Simulation summary

r2SCAN+rVV10 run on monoclinic MnZr10Sb5 (#5), v_Sb⁰ (next to 10 Zr), cell size N_atoms = 32 finished: DOS near E_F (about ±0.4 eV) = 0.820 states/eV per atom, spin polarisation near the Fermi level = 5.02 %, total spin magnetic moment of the cell = 5.28 μB, maximum site-projected spin moment = 3.644 μB
HISS run on monoclinic Ti5TaO12 (#12) (remark: doubtful: the average over energy may be far from the value at the Fermi level itself, and can even change the other way) finished: DOS near E_F (about ±0.4 eV) = 0.308 states/eV per atom
DFT-PBEsol run on trigonal GaAuSc (#157) finished: DOS near E_F (about ±0.4 eV) = 0.342 states/eV per atom
DFT-r2SCAN run on triclinic Sn3Au5In6Ag (#1), Bi_In (site 1 of 6), substituted fraction x = 1/12 finished: DOS near E_F (about ±0.4 eV) = 0.333 states/eV per atom
DFT-r2SCAN run on cubic Zn3Hf3N (#227), Sb_Hf, substituted fraction x = 1/12 finished: DOS near E_F (about ±0.4 eV) = 0.478 states/eV per atom
vdW-DF3-opt2 run on trigonal BiInAuAgSn (#156) finished: DOS near E_F (about ±0.4 eV) = 0.410 states/eV per atom
DFT-HSE06 run on tetragonal Al4InAu3Ca2 (#115), In_Au⁰ (5-fold site), cell size N_atoms = 30 finished: DOS near E_F (about ±0.4 eV) = 0.344 states/eV per atom
DFT-PBEsol run on monoclinic RhIr2VY2 (#12) finished: DOS near E_F (about ±0.4 eV) = 0.612 states/eV per atom, mixing energy relative to Y2VIr3 and Y2VRh3 in the R-3m structure = -4.461 meV atom⁻¹
DFT-r2SCAN run on trigonal WNb2Se2Te4 (#156) finished: DOS near E_F (about ±0.4 eV) = 0.582 states/eV per atom
r2SCAN+rVV10 run on trigonal Ga2NiPd3La2 (#156) finished: DOS near E_F (about ±0.4 eV) = 0.563 states/eV per atom
DFT-HSE06 run on orthorhombic Sc3Se (#62), v_Se⁰, cell size N_atoms = 32 finished: DOS near E_F (about ±0.4 eV) = 0.720 states/eV per atom
DFT-PBEsol run on Nb6CrGa2 (P31m), Ge substituting for Ga, 1 in 6 finished: DOS near E_F (about ±0.4 eV) = 0.790 states/eV per atom
DFT (LDA) run on ZnC (P-3m1), neutral Zn vacancy, 36-atom cell finished: DOS near E_F (about ±0.4 eV) = 0.169 states/eV per atom
vdW-DF-cx run on Ti2Mo5 (R-3m), Pb substituting for Mo (site 2 of 3), 1 in 20 finished: DOS near E_F (about ±0.4 eV) = 0.820 states/eV per atom
r2SCAN+rVV10 run on orthorhombic SnWS3Te (#44) finished: DOS near E_F (about ±0.4 eV) = 0.329 states/eV per atom
mBEEF run on monoclinic Zr5C3N2 (#12), Nb_Zr (site 3 of 3), substituted fraction x = 1/15 finished: DOS near E_F (about ±0.4 eV) = 0.242 states/eV per atom
r2SCAN+SOC run on ScPd2Zn3 (P6/mmm), Pt substituting for Pd, 8.33% Pt finished: DOS near E_F (about ±0.4 eV) = 0.512 states/eV per atom
DFT-PBEsol run on tetragonal In2AuTi (#123), In_Au⁰, cell size N_atoms = 32 finished: DOS near E_F (about ±0.4 eV) = 0.498 states/eV per atom
vdW-DF run on orthorhombic Sn3AlZn4Sr2 (#21) finished: DOS near E_F (about ±0.4 eV) = 0.249 states/eV per atom
DFT-HSE06 run on Mn3FeNi12 (Cmmm), neutral Mn vacancy (site 1 of 2), 32-atom cell finished: DOS near E_F (about ±0.4 eV) = 0.343 states/eV per atom, spin polarisation near the Fermi level = -41.48 %, total spin magnetic moment of the cell = 41.6 μB, maximum site-projected spin moment = 3.947 μB
DFT-r2SCAN run on RaIrPtSe2O4 (C2) finished: DOS near E_F (about ±0.4 eV) = 0.685 states/eV per atom, mixing energy relative to RaIrPtO6 and RaIrPtSe6 in the P312 structure = 127.6 meV atom⁻¹
optB86b-vdW run on tetragonal YSi3 (#139), W_Y (17-fold site), substituted fraction x = 1/8 finished: DOS near E_F (about ±0.4 eV) = 0.397 states/eV per atom
DFT-HSE06 run on monoclinic Ni5Pd2Fe (#12) (remark: doubtful: the cells may be in different spin or electronic states, so their differences needn't come from the stated change) finished: DOS near E_F (about ±0.4 eV) = 0.339 states/eV per atom, spin polarisation near the Fermi level = -38.58 %
DFT-PBEsol run on TaFePd14 (P4/mmm), In substituting for Pd (site 4 of 5), 1 in 28 finished: DOS near E_F (about ±0.4 eV) = 0.941 states/eV per atom, spin polarisation near the Fermi level = -10.40 %, total spin magnetic moment of the cell = 7.935 μB, maximum site-projected spin moment = 3.269 μB